| compound | space group | case | method | result |
|---|---|---|---|---|
| magnesium oxide | Fm-3m | primary knock-on magnesium atom, single 61.6 eV recoil along [0.39 -0.47 -1] in a 184-atom cell at 0 K, 6-fold O coordination, launched 32° from the vector to a bonded neighbour, initial line of flight passing 1.1 Å from the O atom 1.8 Å ahead | r2SCAN molecular dynamics | displacement of the primary knock-on atom from its lattice site at 386.31 fs 4.20 Å; displacement of the primary knock-on atom from its lattice site at 576.9 fs 4.48 Å |
| Si | Fd-3m | recoiling Si atom, bonded to 4 Si, 144-atom cell at 0 K, kicked along [1 -0.62 0.12], 43° from pointing at a bonded neighbour, on a line that passes 1.0 Å from the Si atom 3.7 Å ahead, one trajectory after a recoil of 17.2 eV | r2SCAN molecular dynamics | displacement of the primary knock-on atom from its lattice site at 37.35 fs 2.89 Å; displacement of the primary knock-on atom from its lattice site at 55.55 fs 3.28 Å |
| alumina | - | primary knock-on aluminum atom, α-Al2O3 structure type, 6 coordinating O atoms, supercell of 190 atoms at 0 K, launched along [0.05 0.95 -1 -0.04] with 17.2 eV of kinetic energy, 38° from the vector to a coordinating atom, O atom 4.3 Å ahead lying 0.8 Å off the recoil line, individual trajectory | r2SCAN molecular dynamics | displacement of the primary knock-on atom from its lattice site at 4.12 fs 0.45 Å; displacement of the primary knock-on atom from its lattice site at 5.21 fs 0.56 Å; displacement of the primary knock-on atom from its lattice site at 7.58 fs 0.77 Å; displacement of the primary knock-on atom from its lattice site at 11.85 fs 1.09 Å; displacement of the primary knock-on atom from its lattice site at 17.23 fs 1.41 Å; displacement of the primary knock-on atom from its lattice site at 24.11 fs 1.72 Å |
| ordered Si0.5Ge0.5 | F-43m | primary knock-on silicon atom, single 20.6 eV recoil along [-1 -0.72 0.65] in a 144-atom cell at 0 K, 4-fold Ge coordination, launched 11° from the vector to a bonded neighbour, initial line of flight passing 0.5 Å from the Ge atom 2.4 Å ahead | r2SCAN molecular dynamics | displacement of the primary knock-on atom from its lattice site at 413.69 fs 1.88 Å; displacement of the primary knock-on atom from its lattice site at 621.56 fs 2.31 Å |